Computed values

Compound & Symmetry & System & Method & Remark & Result \\
\hline
Ti5Si3 & P63/mcm & Ir on Si's site, rich limits set by the pure elements or spontaneous vacancies, ignoring other compounds & PBEsol on r2SCAN geometries & not checked against measurements & solution energy (Ti-rich, Ir from bulk Ir) -1.22 eV; solution energy (Si-rich, Ir from bulk Ir) 1.02 eV \\
wurtzite AlN & P63mc & Si on Al's site next to a vacancy of Al, charge +1, spin 3/2, about C1 symmetry, nucleus: Si with 4 N at 1.70 to 1.79 Å, part of the defect, 5.02 Å from the atom with the most spin & HSE06 hybrid DFT & the ground state is unsure & net spin on the atom (in its Voronoi cell) -0.001 electrons; net s spin on the atom (in its PAW sphere) -0.001 electrons; net p spin on the atom (in its PAW sphere) -0.001 electrons; net d spin on the atom (in its PAW sphere) 0.002 electrons \\
breaking of the Si-O bond in a cluster model of SiO2, Si(OH)3-OSi(OH)3, on reaction with H3PO4 in the aqueous phase & - & 1 additional explicit water molecule(s), etchant 1 mol/L, associative pathway & ωB97M-V/SMD//B3LYP-D4 & this method missed its lab check; the change with temperature is unreliable & Gibbs energy barrier at 80 °C (largest rise from the reactants or any minimum reached first) 83.9 kJ/mol; log10 of the Eyring rate per bond in s⁻¹ (80 °C, 1 mol/L of etchant) 0.5; Gibbs energy barrier at 160 °C (largest rise from the reactants or any minimum reached first) 101.3 kJ/mol; log10 of the Eyring rate per bond in s⁻¹ (160 °C, 1 mol/L of etchant) 0.7 \\
O-site Cl dopant in amorphous InGaZnO (In/Ga/Zn = 4/2/3) & - & - & HISS & a learned potential made the glass; not checked against measurements; a lower hop is often missed; one hop doesn't show how mobile it is & standard deviation over sites of the lowest single-hop barrier (charge +1, Cl moves to another place) 0.49 eV \\
non-crystalline InGaZnO4 formed by cooling at 3 kelvin per picosecond & - & In atom (bonded to 6 O; 3.49 Å from the defect) at an O vacancy holding one H (charge -1; as H on metal; the missing O was bonded to 3 Ga; nearest metals Ga at 1.7 Å, Ga at 2.0 Å, Ga at 2.2 Å, Ga at 3.0 Å and Zn at 3.3 Å) & HSE06 on r2SCAN geometries & such values missed their lab check, which had only other elements; a learned potential made the glass; metals trap two of the electrons, and in HSE06 such forms are almost never as stable as charge +1 & quadrupole coupling C_Q of ¹¹⁵In -176 MHz \\
surface reaction SiH3N(CH3)2_ad → SiH2N(CH3)2_ad + H_ad on Si-terminated TaSi2(10-12) in the presence of 6.5 coadsorbed I per nm² & - & 1.53 nm² surface supercell & harmonic transition-state theory on optB88-vdW//rev-vdW-DF2 & the same calculation in rev-vdW-DF2 missed its lab check on clean surfaces' barriers; the surface itself rearranges; the search may have missed a lower arrangement of the layer; may be too fast, as any rise to the separated fragments isn't counted & log10 of the reaction probability per collision from the gas (300 °C, if the layer doesn't block it) -20.2 \\
third TS in the V-O bond-breaking reaction between HF2⁻(aq) and the V2O5 model cluster VO(OH)2-OVO(OH)2 & - & 3 further explicit waters, etchant at 1 mol/L, a path on which the metal first binds the new group; at this point: H transfer & B3LYP-D4/C-PCM & - & V-O distance (bond to the leaving group) 2.119 Å; magnitude of the imaginary frequency 747 cm-1 \\
bare rutile SnO2(110) & - & F atom (in C5HF6O2; bonded to C; one of 6 alike) of reacted hexafluoroacetylacetone (enol) (split into C5HF6O2 (on Sn) and H (on O)), coverage 0.78 per nm² & HSE06 ΔSCF on r2SCAN+rVV10 geometries & not checked against measurements; other products may be lower & core-level F 1s binding-energy shift (relative to F bonded to C in gaseous Hhfac, a mean over 6 such atoms) -0.67 eV \\